DFT results

GaAl<sub>2</sub>B<sub>3</sub>N<sub>6</sub> (Cm, #8), V<sub>B</sub><sup>0</sup> defect (site 2 of 3), 36-atom host supercell by PBE+D3(BJ) -> avg. 1NN radial relaxation around the defect (+ outward, − inward) 0.290 Å, maximum displacement of a host atom from its unrelaxed position 0.409 Å
alpha-B (R-3m, #166), V<sub>B</sub><sup>0</sup> defect (6-fold site), 48-atom supercell, elemental reference states by PBEsol -> formation enthalpy 4.3 eV
ordered In0.25Ga0.25Al0.5N (010) surface (Cm), 6.5 Å thin film by PBE -> ionization energy 5.6 eV
ordered Hf<sub>0.75</sub>Zr<sub>0.25</sub>O<sub>2</sub> (I-42m, #121) by LDA+U -> calculated maximum gap around the Fermi energy 4.292 eV, calculated E<sub>gap</sub> (HOMO-LUMO) 4.292 eV
Y<sub>2</sub>PF<sub>3</sub> (Cmmm, #65) by r2SCAN -> length of lattice vector a 7.933 Å, b-axis length 8.615 Å, c 4.193 Å
β-cristobalite SiO2 (I-42d), (110) surface, 5.3 Å film by r2SCAN -> average nearest-neighbor distance 1.619 Å, film thickness t from the outermost nuclear positions 2.044 Å, smallest interatomic separation 1.606 Å
GaAl4As4Sb (Cm), neutral Al vacancy (site 2 of 4), 30-atom cell, from the pure elements by SevenNet-0 (machine-learned potential) -> formation enthalpy 2.1 eV
Sc<sub>2</sub>AlN<sub>3</sub> (Immm, #71), (0 0 1) face, slab thickness = 4.6 Å by PBEsol -> electron work function 3.3 eV
TaAsP (C2/m), (010) surface, 6.7 Å film by PBEsol -> electron work function 4.7 eV
alpha-SnO (P4/nmm), sheet, 2 layers by r2SCAN+rVV10 -> ionization energy 4.7 eV [lab value: SnO (P4/nmm): ionisation energy = 4.65 eV (film, p-type, measured in air, photoelectron spectroscopy in air)]
wurtzite-derived ZnSiN<sub>2</sub>, (1 0 0) face, slab thickness = 7.9 Å by PBEsol -> electron affinity (EA) 3.6 eV
YSc<sub>5</sub>N<sub>6</sub> (P-3m1, #164), V<sub>N</sub><sup>0</sup> defect (site 2 of 3), 36-atom supercell, elemental reference states by PBE (remark: doubtful: it includes the strain energy of another functional's geometry) -> formation enthalpy 3.2 eV
SnSi5N8 (Pm), neutral Si vacancy (site 4 of 5), 28-atom cell by r2SCAN (remark: doubtful: the cell, or its vacuum, may be too small for this result) -> avg. 1NN radial relaxation around the defect (+ outward, − inward) 0.503 Å, maximum displacement of a host atom from its unrelaxed position 0.848 Å
VO<sub>2</sub>(R), (0 0 1) face, slab thickness = 5.7 Å by PBE -> average nearest-neighbor distance 1.780 Å, film thickness t from the outermost nuclear positions 4.499 Å, smallest interatomic separation 1.746 Å
ScAlN2 (P4/mmm) by SCAN -> calculated E<sub>g</sub>^dir 1.218 eV
PdSi (P213), (001) surface, 7.3 Å film by PBE -> electron work function 4.6 eV